Calculated properties

* monoclinic Ga2O3, O-site Se, charge +1, spin 1/2, on the O site with 3 Ga at a mean 1.91 Å, about C1 symmetry, nucleus: Ga with 5 O at 1.92 to 2.14 Å and 1 Se at 2.40 Å, 2.4 Å from the atom with the most spin: PBEsol on HSE06 geometries (remark: this charge is never the stable one; the isotropic part lacks core polarization) isotropic hf interaction constant a of ⁶⁹Ga -27.1 MHz, b(⁶⁹Ga) (axial hf term, A∥ = a + 2b) 0.57 MHz
* AsGa, interstitial Ti, charge +1, spin 3/2, about Td symmetry, nucleus: Ga with 4 As at 2.39 to 2.53 Å and 1 Ti at 2.63 Å, 2.63 Å from the atom with the most spin, mean of 4 alike: DD-PBE0 on HSE06 geometries (remark: the isotropic part lacks core polarization) isotropic hf interaction constant a of ⁶⁹Ga 14.2 MHz, b(⁶⁹Ga) (axial hf term, A∥ = a + 2b) 4.34 MHz
* GaN, complex of Ga-site Zn and N-site F, charge 0, spin 1/2, about C1 symmetry, nucleus: Ga with 3 N at 1.95 to 1.96 Å, with the most spin: DD-PBE0 on HSE06 geometries (remark: this charge is never the stable one; the isotropic part lacks core polarization) isotropic hf interaction constant a of ⁶⁹Ga 2110 MHz, b(⁶⁹Ga) (axial hf term, A∥ = a + 2b) 84.8 MHz
* bixbyite In2O3 (space group Ia-3), Ga on In's site next to Mo on In's site, charge +1, spin 1, on the In site with 6 O at a mean 2.18 Å and the In site with 6 O at a mean 2.19 Å, about C1 symmetry, nucleus: Ga with 6 O at 2.00 to 2.24 Å, part of the defect, 3.35 Å from the atom with the most spin: HSE06 hybrid DFT (remark: the isotropic part lacks core polarization) isotropic hf interaction constant a of ⁶⁹Ga 58.6 MHz, b(⁶⁹Ga) (axial hf term, A∥ = a + 2b) 1.27 MHz
* InGaZnO4 (space group P2/m), Al on Zn's site next to Li on Zn's site, Ga and Zn ordered in rows, charge +1, spin 1/2, about C1 symmetry, nucleus: Ga with 5 O at 1.87 to 2.12 Å, 1.92 Å from the atom with the most spin: PBEsol on HSE06 geometries (remark: the isotropic part lacks core polarization) isotropic hf interaction constant a of ⁶⁹Ga -68.0 MHz, b(⁶⁹Ga) (axial hf term, A∥ = a + 2b) -0.96 MHz
* rutile O2Sn, complex of Sn-site Zn and Sn-site Ga, charge -2, spin 1/2, about Cs symmetry, nucleus: Ga with 6 O at 1.93 to 2.09 Å, part of the defect, 2.09 Å from the atom with the most spin: r2SCAN on HSE06 geometries (remark: the isotropic part lacks core polarization; in a test radical the isotropic part was over 25% off the all-electron value) isotropic hf interaction constant a of ⁶⁹Ga -48.8 MHz, b(⁶⁹Ga) (axial hf term, A∥ = a + 2b) -0.64 MHz
* AlN, complex of Al-site Ga and N-site C, charge 0, spin 1/2, about C1 symmetry, nucleus: Ga with 1 C at 1.93 Å and 3 N at 1.95 to 1.96 Å, part of the defect, 1.93 Å from the atom with the most spin: HSE06 hybrid DFT (remark: the isotropic part lacks core polarization) isotropic hf interaction constant a of ⁶⁹Ga -101 MHz, b(⁶⁹Ga) (axial hf term, A∥ = a + 2b) 2.06 MHz
* GaP, complex of interstitial H and Ga-site Mg, charge -1, spin 1/2, about Cs symmetry, nucleus: Ga with 4 P at 2.37 to 2.49 Å, with the most spin: DD-PBE0 on HSE06 geometries (remark: this charge is never the stable one; the isotropic part lacks core polarization) isotropic hf interaction constant a of ⁶⁹Ga 1458 MHz, b(⁶⁹Ga) (axial hf term, A∥ = a + 2b) 43.9 MHz
* monoclinic O2Zr (space group P21/c, #14), complex of an O vacancy and Zr-site Ga, charge 0, spin 1/2, on the O site with 3 Zr at a mean 2.09 Å, about C1 symmetry, nucleus: Ga with 5 O at 1.91 to 2.10 Å, part of the defect, 4.29 Å from the atom with the most spin: PBEsol on HSE06 geometries (remark: this charge is never the stable one; the isotropic part lacks core polarization) isotropic hf interaction constant a of ⁶⁹Ga 644 MHz, b(⁶⁹Ga) (axial hf term, A∥ = a + 2b) 12.5 MHz